{"compound": "PtPdTe2Se2", "space_group": "Pc", "system": "substitutional P on the Te site (next to 1 Pd, 2 Pt and 1 Se), 1 out of 8", "method": "GGA-PBEsol", "remark": "doubtful", "substitution energy [eV]": 0.10}
{"compound": "UPS", "space_group": "P4/nmm", "system": "As substituting for S, 1 in 8", "method": "MS-B86bl", "remark": "doubtful: it includes the strain energy of another functional's geometry", "substitution energy [eV]": 1.33}
{"compound": "Cu2O3", "space_group": "Fdd2", "system": "Pd substituting for Cu, 1 in 12", "method": "HSE", "remark": "doubtful: it relaxed to a cell whose proportions differ from the given one's by over 8%", "substitution energy [eV]": 0.94}
{"compound": "alpha-PbO2-type GeO2", "space_group": "Pbcn", "system": "Au substituting for Ge, 1 in 16", "method": "GGA-PBEsol", "substitution energy [eV]": 6.63}
{"compound": "AgAlS2", "space_group": "P3m1", "system": "Pt substituting for Al, 1 in 9", "method": "DFT-LDA", "remark": "doubtful: it includes the strain energy of another functional's geometry", "substitution energy [eV]": 2.56}
{"compound": "Nb2CSb", "space_group": "R-3m", "system": "substitutional Ge on the Sb site, 1 out of 13", "method": "HSE", "remark": "doubtful", "substitution energy [eV]": 0.10}
{"compound": "LuCo2Ge2", "space_group": "I4/mmm", "system": "substitutional Ga on the Ge site, 1 out of 10", "method": "HSE", "substitution energy [eV]": 0.44}
{"compound": "RbNaMg2P2", "space_group": "P4mm", "system": "substitutional Sr on the Rb site, 1 out of 8", "method": "SOGGA", "remark": "doubtful: it includes the strain energy of another functional's geometry", "substitution energy [eV]": -0.17}
{"compound": "BaNbO3", "space_group": "P63/mmc", "system": "V substituting for Nb, 1 in 8", "method": "HSE", "remark": "doubtful: it includes the strain energy of another functional's geometry", "substitution energy [eV]": -0.58}
{"compound": "In5GaSe4S2", "space_group": "P3m1", "system": "substitutional P on the S site (site 2 of 2), 1 out of 6", "method": "r2SCAN+D4", "substitution energy [eV]": 2.07}
{"compound": "Ga3Al5N4P4", "space_group": "Pm", "system": "substitutional Ge on the Ga site (next to 3 N and 1 P), 1 out of 6", "method": "optB88-vdW", "substitution energy [eV]": 1.13}
{"compound": "Sr2PtPd3Si4", "space_group": "C222", "system": "substitutional In on the Pd site (4-fold site), 1 out of 9", "method": "GAM", "remark": "doubtful: it includes the strain energy of another functional's geometry", "substitution energy [eV]": 1.65}
{"compound": "InGa6P7", "space_group": "P1", "system": "substitutional Ge on the P site (site 4 of 4), 1 out of 21", "method": "r²SCAN", "substitution energy [eV]": 1.84}
{"compound": "4Hb-TaSe2", "space_group": "P6_3/mmc", "system": "substitutional Cl on the Se site (site 1 of 2), 1 out of 24", "method": "HSE06+D3(BJ)", "substitution energy [eV]": -0.41}
{"compound": "L12 FePd3", "system": "substitutional Sc on the Pd site, 1 out of 24", "method": "PET-OMat-S (machine-learned potential)", "substitution energy [eV]": -1.75}
{"compound": "Ga4NP2As", "space_group": "Cm", "system": "substitutional Si on the N site, 1 out of 4", "method": "vdW-DF3-opt2", "remark": "doubtful: it includes the strain energy of another functional's geometry", "substitution energy [eV]": 0.97}
{"compound": "AgGa2Se4", "space_group": "P-42m", "system": "Mn substituting for Ag, 1 in 4", "method": "PET-OMat-S (machine-learned potential)", "substitution energy [eV]": -0.99}
{"compound": "Sr7Ag3", "space_group": "P6_3mc", "system": "substitutional Au on the Ag site, 1 out of 12", "method": "PET-OMat-S (machine-learned potential)", "substitution energy [eV]": -1.07}
{"compound": "hexagonal GaTe", "space_group": "P6_3/mmc", "system": "substitutional Na on the Te site, 1 out of 16", "method": "rVV10", "substitution energy [eV]": 1.17}
{"compound": "pyrochlore Sc2Mn2O7", "system": "substitutional Y on the Sc site, 1 out of 8", "method": "HSE", "remark": "doubtful: it includes the strain energy of another functional's geometry", "substitution energy [eV]": -0.29}
{"compound": "In2Al3P2As3", "space_group": "Cm", "system": "substitutional Be on the Al site (next to 1 As and 3 P), 1 out of 15", "method": "GGA-PBEsol", "substitution energy [eV]": 1.22}
{"compound": "D022 TaPd3", "space_group": "I4/mmm", "system": "substitutional Rh on the Ta site, 1 out of 9", "method": "MACE-MPA-0 (machine-learned potential)", "substitution energy [eV]": 1.76}
{"compound": "HgSnBi2", "space_group": "Fm-3m", "system": "substitutional Al on the Sn site, 1 out of 8", "method": "DFT-LDA", "remark": "doubtful", "substitution energy [eV]": -0.12}
{"compound": "Nb3Sb2Te5", "space_group": "I-43m", "system": "substitutional Sn on the Sb site, 1 out of 8", "method": "optB86b-vdW", "remark": "doubtful: it includes the strain energy of another functional's geometry", "substitution energy [eV]": 0.60}
{"compound": "ZrSn3S5Se3", "space_group": "P3m1", "system": "substitutional N on the S site (site 3 of 5), 1 out of 15", "method": "r2SCAN+rVV10", "remark": "doubtful: it includes the strain energy of another functional's geometry", "substitution energy [eV]": 1.95}
{"compound": "Sn3Ge5Si4", "space_group": "Cm", "system": "substitutional Sb on the Sn site (next to 3 Ge and 1 Sn), 1 out of 9", "method": "TPSS", "remark": "doubtful: it includes the strain energy of another functional's geometry", "substitution energy [eV]": 0.31}
{"compound": "Nb2Tl5S4Cl9", "space_group": "Immm", "system": "substitutional Hg on the Tl site (6-fold site), 1 out of 10", "method": "DFT-LDA", "remark": "doubtful: it includes the strain energy of another functional's geometry", "substitution energy [eV]": 2.28}
{"compound": "Ga7AlP6As2", "space_group": "Cmm2", "system": "Sn substituting for As, 1 in 4", "method": "SevenNet-l3i5+D3(BJ) (machine-learned potential)", "substitution energy [eV]": 1.01}
{"compound": "Mg2Hg2ZnS5", "space_group": "Cm", "system": "substitutional Te on the S site (next to 2 Hg, 1 Mg and 1 Zn), 1 out of 15", "method": "vdW-DF3-opt1", "remark": "doubtful: it includes the strain energy of another functional's geometry", "substitution energy [eV]": 1.01}
{"compound": "AlB2", "space_group": "P6/mmm", "system": "substitutional Pd on the Al site, 1 out of 24", "method": "WC", "remark": "doubtful: it includes the strain energy of another functional's geometry", "substitution energy [eV]": 0.55}
{"compound": "β-AgGaO2", "system": "substitutional Ge on the Ga site, 1 out of 8", "method": "PET-OMat-S+D3(BJ) (machine-learned potential)", "substitution energy [eV]": 0.52}
{"compound": "Nb", "space_group": "P6_3/mmc", "system": "vanadium on a lattice site (16-fold site), 1 out of 36", "method": "GGA-PBEsol", "substitution energy [eV]": 1.12}